DFT results

Compound  Functional  Remark  Closest H separation at the energetically most favourable adsorption site [Å]  zad − z_top(clean) at the lowest-energy site [Å]  Adatom spin moment magnitude (Hirshfeld) at the preferred adsorption site [μ_B]
adsorbed Mn monomer on fully H-capped Si(111) (one H per topmost Si)  r²SCAN+rVV10  the adatom is metastable, as it's lower once it enters or rearranges the surface  1.76  -0.18  3.09